| formula | space group | case | functional | remark | substitution energy [eV] |
|---|---|---|---|---|---|
| orthorhombic KNbO3 (potassium niobium oxide) | Amm2 | point defect Ta_{Nb}, 1 of 8 replaced | DFT-PBEsol | - | -0.7 |
| monoclinic Au3O4 | P21/c | point defect Pd_{Au} (site 2 of 2), 1 of 12 replaced | DFT-r2SCAN | - | -1.3 |
| tetragonal MgPt5As | P4/mmm | point defect Cd_{Mg}, 1 of 4 replaced | PET-OMAD-S (machine-learned potential) | - | 1.6 |
| In2Ga4Te5Se | - | point defect As_{Te} (site 3 of 5) in a sheet, 1 of 15 replaced | r2SCAN+D4 | - | 1.4 |
| monoclinic Ag3Cu2Al5 | Cm | point defect Si_{Al} (next to 1 Ag, 6 Al and 5 Cu), 1 of 15 replaced | MACE-MPA-0 (machine-learned potential) | - | 0.6 |
| Ta5B2P | Fmmm | Hf substituting for Ta (4-fold site), 1 in 20 | DFT-PBEsol | - | 0.6 |
| rhombohedral BaMg2Zn2Ge2 | R-3m | point defect Ga_{Ge}, 1 of 8 replaced | DFT-PBEsol | - | 0.1 |
| trigonal W2C (tungsten semicarbide) | P-31m | point defect Br_{C} (site 1 of 2), 1 of 9 replaced | DFT-PBEsol | - | 7.4 |
| rhombohedral Al6Ge5 | R-3c | point defect Pd_{Ge} (4-fold site), 1 of 20 replaced | DFT-r2SCAN | - | 0.3 |
| rhombohedral SrLaAsSe | R3m | point defect Br_{Se}, 1 of 7 replaced | BLYP | doubtful: it includes the strain energy of another functional's geometry | 0.4 |
| rock-salt scandium monosulphide | - | point defect K_{Sc}, 1 of 16 replaced | DFT-PBEsol | doubtful | 1.9 |
| L12 PtNi3 | - | point defect Pd_{Ni}, 1 of 24 replaced | DFT-r2SCAN | - | 0.3 |
| ZrSeTe | - | point defect I_{Se} in a sheet, 1 of 12 replaced | DFT-HSE06 | doubtful: it includes the strain energy of another functional's geometry | 0.7 |
| trigonal In2Ga4PAs5 | P3m1 | point defect Pb_{In} (next to 1 As and 3 P), 1 of 8 replaced | DFT (LDA) | doubtful: it includes the strain energy of another functional's geometry | 1.4 |
| trigonal Sr3ZrAl2O9 | P-3m1 | point defect Sn_{Al}, 1 of 4 replaced | PET-OMat-S (machine-learned potential) | - | 2.2 |
| monoclinic ordered Hg0.5Zn0.5S0.75Te0.25 | Pm | point defect Sb_{Te} (next to 3 Hg and 1 Zn), 1 of 4 replaced | DFT-HSE06 | doubtful: it includes the strain energy of another functional's geometry | 1.1 |
| orthorhombic Ba2Au3SnSb4 | C222 | point defect Sr_{Ba}, 1 of 6 replaced | SOGGA11 | doubtful: it includes the strain energy of another functional's geometry | 0.5 |
| tetragonal AgIn5S4Se4 | P-42m | point defect As_{Se}, 1 of 8 replaced | SevenNet-l3i5 (machine-learned potential) | - | 1.2 |
| 1T-HfTe2 | P-3m1 | Ru substituting for Hf, 1 in 9 | DFT-r2SCAN | doubtful: it includes the strain energy of another functional's geometry | 3.2 |
| monoclinic MgZr2 | C2/m | point defect Sc_{Zr}, 1 of 24 replaced | BEEF-vdW | doubtful: it includes the strain energy of another functional's geometry | -0.2 |
| rhombohedral ordered Hf0.375Zr0.625N | R-3m | point defect Ta_{Zr} (site 3 of 3), 1 of 10 replaced | SOGGA | doubtful: it includes the strain energy of another functional's geometry | 1.8 |
| TiIr7 | Fm-3m | Ni substituting for Ir (next to 10 Ir and 2 Ti), 1 in 28 | DFT-HSE06 | - | 0.5 |
| rhombohedral PtPd2Ge4 | R-3m | point defect Au_{Pt}, 1 of 4 replaced | DFT-r2SCAN | - | 1.1 |
| monoclinic Rb2TaF2Br4 | C2/m | point defect Te_{Br} (site 2 of 2), 1 of 16 replaced | PET-OMAD-S (machine-learned potential) | - | 1.0 |
| ScTeS | Cmcm | Br substituting for Te, 1 in 12 | DFT-r2SCAN | - | -1.1 |
| Al | I4/mmm | Bi substituting for Al, 1 in 36 | PET-MAD-S 1.6 (machine-learned potential) | - | 1.6 |
| ZrMoN2 | P-6m2 | F substituting for N (next to 3 Mo and 2 Zr), 1 in 16 | DFT-HSE06 | - | -3.1 |
| Ag2Ga2SSe3 | C2 | Ge substituting for Ga, 1 in 8 | r2SCAN+rVV10 | doubtful: it includes the strain energy of another functional's geometry | 2.0 |
| trigonal ZrSnS3Se | P3m1 | point defect La_{Zr} (site 2 of 2), 1 of 6 replaced | vdW-DF-C09 | doubtful: it includes the strain energy of another functional's geometry | 0.3 |
| HfSHBr | - | point defect Ta_{Hf} in a sheet, 1 of 9 replaced | LAK | doubtful: it includes the strain energy of another functional's geometry | 3.2 |
| trigonal HfMoN | P3m1 | point defect P_{N}, 1 of 9 replaced | DFT-PBEsol | - | 1.4 |
| Hf3NbAl2C2 | P3m1 | Pb substituting for Al (next to 6 Al, 3 Hf and 3 Nb), 1 in 8 | r2SCAN+SOC | - | 0.4 |